Calculated properties

crystal & symmetry & functional & result \\
\hline
Ba2TbNbO6 & I4/m & GGA-PBE & E_form -3.1 eV per atom \\
FeCoBe4 & F-43m & r²SCAN & magnetization M 0.7 μB/atom \\
Cr2RbNTe2 & Pmm2 & r²SCAN+rVV10 & calculated density 5.56 g/cm^3; decomposition energy (negative if stable) 184 meV atom⁻¹; atomisation energy per atom 3.68 eV per atom \\
Bi5Ni5Th6Sb3 & P1 & r²SCAN & mean atomic volume 24 Å³/atom \\
Cr2TcO6 & P42/mnm & r²SCAN+rVV10 & largest atomic magnetic moment 2.17 Bohr magnetons; net magnetization 0.91 T; magnitude of the spin polarization at the Fermi level 100 %; energy change from FM to the most stable non-FM ordering 17 meV per magnetic atom \\
IrTeCl & P3m1 & r²SCAN & calculated E_g (direct) 1.86 eV \\
Al4IrLaSi2 & P4/mmm & r²SCAN & E_form -0.7 eV per atom \\
InGeTe3 & R-3 & HSE & calculated E_g (direct) 1.27 eV \\